First-principles data

When the recoil ejection of H from the surface of GaAs(110) fully terminated with OH on the top Ga atoms and H on the top As atoms, one per atom (outermost H atom with 1 H-O bond to the surface, recoil along the outward surface normal, 1.35 nm² cell, 0 K) is calculated with r2SCAN molecular dynamics (remark: not checked against measurements), the outward E_kin of H after escape (estimate for 6.189 eV recoil) is 0.17 eV and the outward E_kin of H after escape (estimate for 7.44 eV recoil) is 1.69 eV.

We ran r2SCAN molecular dynamics on the recoil ejection of H from the surface of (110) surface of molybdenum, initially bare, with 7.2 hydrogen atoms added per square nanometer (H recoil perpendicular to and away from the surface, outermost site, 3 H–Mo surface bonds, cell area 0.84 nm², 0 K) (remark: not checked against measurements) and found that its outward E_kin of H after escape (estimate for 3.318 eV recoil) is 0.08 eV and its outward E_kin of H after escape (estimate for 4.79 eV recoil) is 1.57 eV.